Simulation summary

Boltzmann equation in r2SCAN+rVV10, with Zn's mass set to 28.1 gives ZnSi2S [No. 160] (temperature: 300, mass of: Zn, mass: 28.1) a share of κ_lat due to interband phonon tunnelling at 300 K (r2SCAN, Boltzmann equation, mass substitution on one element) of 0.47 %, a Γ_4ph/Γ_total of heat-carrying phonons at 300 K (r2SCAN, BTE, mass of one element changed) of 7.8 %, a phonon mean free path at 50% cumulative lattice thermal conductivity at 300 K (BTE, r2SCAN, one element's mass changed) of 132.7 nm, a κ_L along a at 300 K (BTE, r2SCAN, one element's mass modified) of 32.34 W/m-K, a r2SCAN lattice thermal conductivity κ_lat in the b direction at 300 K from the Boltzmann transport equation with one element's mass altered of 32.34 W/m-K and a lattice thermal conductivity along the c axis at 300 K (BTE, r2SCAN, one element's mass modified) of 28.64 W/m-K.
r2SCAN+U+rVV10 predicts that MnNi2Cl6 [No. 164] (temperature: 300) has a four-phonon scattering fraction for heat-carrying modes at 300 K from the Boltzmann transport equation with r2SCAN+U of 8.0 % and a Λ_50 (r2SCAN+U phonon BTE, 300 K) of 18.0 nm.
HSE gives ZnGe3Sb2 [No. 113] a calculated bandgap of 0.0 eV.
r²SCAN gives Th3PoO8 [Cm] a net magnetization of 0.0 μ_B/atom.
r2SCAN+rVV10 gives the (01-18) surface of InZnAsTe [No. 160] a surface formation energy of 0.6 J/m².
r²SCAN predicts that Cs4AgBr2Cl [P4/mmm] has a mean atomic volume of 49 Å³ per atom.
r²SCAN gives IrY6O12 [No. 148] a mass density of 5.95 g/cm3, a decomposition energy (negative if stable) of -24 meV atom⁻¹ and an E_coh of 6.73 eV atom⁻¹.
r²SCAN gives Bi2ZnHfCs4Te2 [No. 49] an enthalpy of formation of -0.8 eV atom⁻¹.
r²SCAN predicts that PtPdMgBaO6 [No. 162] has a mass density of 6.28 g/cm3, a decomposition energy (negative if stable) of 23 meV atom⁻¹ and an E_coh of 4.67 eV atom⁻¹.
r²SCAN gives Si2As2O7 [No. 5] a net magnetization of 0.0 μ_B/atom.
r²SCAN gives Rb2Mo3O9(SeO3) [P31c] an enthalpy of formation of -2.0 eV atom⁻¹.
r2SCAN+rVV10 gives the (101) surface of GaSbTe [No. 62] a surface formation energy of 0.4 J/m².
r²SCAN gives Mg5Zn3Se16 [R-3] an incompressibility of 59 GPa.
r²SCAN gives Ru3MoB8 [No. 25] an incompressibility of 309 GPa.
r2SCAN+rVV10 gives InSbS [No. 55] a shear elastic modulus of 13 GPa and a Young modulus of 32 GPa.
r²SCAN gives Al4BeTe7 [No. 5] a calculated bandgap of 1.9 eV.
r2SCAN+rVV10 gives CsSb2O6 [Fd-3m] a shear elastic modulus of 67 GPa and a Young modulus of 169 GPa.
r2SCAN+U predicts that Cu2Sr4O7 [No. 14] has an incompressibility of 105 GPa.
DEVSIM and ngspice, from AMSET on HSE06's bands predicts that Pb2Se5 [No. 18] (level: amset-hse06, length: 12, thickness: 3, oxide: 0.7, gates: 2, supply: 0.6, off: -8) has a RO delay per stage of 7.5 ps and an energy consumption per cycle of one ring-oscillator stage of 2.66 fJ.
r²SCAN predicts that Zr8S [No. 193] has a mean atomic volume of 23 Å³ per atom.
r2SCAN+rVV10 gives the (0001) surface of PtNiS2Br2 [No. 164] a surface formation energy of 0.1 J/m².
r²SCAN gives the (100) surface of Re2W2PbO12 [No. 69] (a different cut) a surface formation energy of 1.8 J/m².
HSE predicts that ZnLaO2F [No. 62] has a mean atomic volume of 13 Å³ per atom.
r2SCAN+rVV10 predicts that SnBeSb2 [No. 122] has a shear elastic modulus of 35 GPa and a Young modulus of 86 GPa.
rev-vdW-DF2 predicts that CaC2-type LaC2 has a net magnetization of 0.0 μ_B/atom.
the Boltzmann equation for a metal (r2SCAN, scaled by Ziman's formula, with PBEsol's spin-orbit correction) predicts that Ta5W2Mo2B2 [Cmmm] (spin-orbit: if heavy) has a phonon-limited resistivity at 77 K from the Ziman formula (r2SCAN, including any spin-orbit correction) of 1.24 micro-ohm cm.
Meep, on r2SCAN predicts that Os3Sc3Ge2B [No. 174] has a 365 nm extinction ratio as a wire-grid polarizer of 48.3 dB and an optical transmission through the wire-grid polarizer (WGP) at 365 nm of 60 %.
linear response in r2SCAN predicts that Al3Mg [No. 166] (spin-orbit: if heavy) has a λ_ep (r2SCAN, with any SOC correction) of 0.42.
r²SCAN gives Sc4Os7Ge6 [Im-3m] a net magnetization of 0.1 μ_B/atom.
phonons alone in r2SCAN, at 300 K predicts that Ru2B [No. 194] (spin-orbit: if heavy) has an electron-phonon resistivity ρ_e-ph at T = 300 K of 8.84 micro-ohm cm and a conduction-electron mean free path at 300 K calculated with r2SCAN plus any correction for spin-orbit interaction of 12.8 nm.
HSE gives Sb4B2O9 [No. 18] a calculated direct gap E_g^dir of 4.41 eV, a calculated E_gap with SO coupling of 4.23 eV, a mass density of 3.41 g/cm3 and a decomposition energy (negative if stable) of 6 meV atom⁻¹.
r²SCAN gives the (21-30) surface of BiPd [No. 194] a surface formation energy of 0.8 J/m².